crystal, space group, case, functional, remark, result
Co2Ni3Ag, #123, "+1.5% biaxial strain parallel to (001), zero out-of-plane strain", r2SCAN meta-GGA, -, ⟨d_NN⟩ 2.471 Å; minimum distance from Ni to its nearest neighbors 2.429 Å; maximum distance from Ni to its first-shell neighbors 2.775 Å
ordered Cd0.75Zn0.25S, #215, -, vdW-DF2, -, mean atomic volume 26 A^3/atom
InGeAsS, #156, -, HSE06+D3(BJ), doubtful, m_e* 0.13 m₀
Ni5SiAs, #123, uniaxial strain ε = +0.5% along [001], HSE03, -, N(E) within ~0.2 eV of E_F 0.429 states/eV per atom; strain energy 0.071 meV atom⁻¹; uniaxial stress σ (positive in tension) 0.558 GPa
GaGeP, #156, -, r2SCAN meta-GGA, without LO-TO splitting, highest Γ-point phonon frequency 378 cm-1
ScPd, #221, -, DFT (PBEsol), -, N(E) within ~0.2 eV of E_F 0.680 states/eV per atom; Fermi velocity averaged over the Fermi surface 6.248 10⁵ m/s
Ti4SbN2S, #187, -, DFT (PBEsol), -, K_0 175 GPa
KAuC2, #123, -, optPBE-vdW, -, mean atomic volume 24 A^3/atom
cubic antiperovskite Sr3SnO, -, -, DFT-LDA, -, mean atomic volume 25 A^3/atom
ScGaAl2N4, Pmm2, +1.5% biaxial strain in the (001) plane, PET-OMat-S (machine-learned potential), -, mean atomic volume 12 A^3/atom
Zr4PdZn, #65, -, DFT (PBEsol), -, N(E) within ~0.2 eV of E_F 0.624 states/eV per atom; isotropic shear modulus μ (Hill approximation) 39.38 GPa; Young's modulus (Voigt–Reuss–Hill average) 106.5 GPa; direction-averaged Drude plasma frequency 3.223 eV; orientation-averaged ρλ product 19.27 10⁻¹⁶ Ω m²; Poisson's ratio (Hill) 0.353
In2AlNSb2, I-4m2, -, MACE-MPA-0 (machine-learned potential), doubtful: the cell is unstable against strain in DFT, isotropic shear modulus μ (Hill approximation) 19.13 GPa; Young's modulus (Voigt–Reuss–Hill average) 51.93 GPa; stiffness matrix element C11 83.59 GPa; stiffness matrix element C12 40.04 GPa; stiffness matrix element C13 54.33 GPa; stiffness matrix element C33 84.36 GPa
In4P3N, R3m, -, r2SCAN meta-GGA, -, E_f -0.2 eV atom⁻¹
CsIBr2, R-3m, -, r2SCAN meta-GGA, without LO-TO splitting, highest Γ-point phonon frequency 163 cm-1
Sc3SiN, #127, -, DFT-LDA, -, mean atomic volume 16 A^3/atom
MgFeO4, Pnc2, -, r2SCAN meta-GGA, without LO-TO splitting, highest Γ-point phonon frequency 746 cm-1